[r²SCAN] Mo4Ni3Al5B4 (I-4m2): volume = 11.5 Å3/atom